First-principles data

Task: estimate the DFT (r2SCAN) result for tetragonal barium hafnium selenide (Ba2HfSe4) in I4/mmm.
Answer: ΔHf -2.0 eV/atom

Task: estimate the hybrid DFT (HSE06) result for orthorhombic GaAl2P2Sb in Imm2.
Answer: calculated bandgap energy 1.5 eV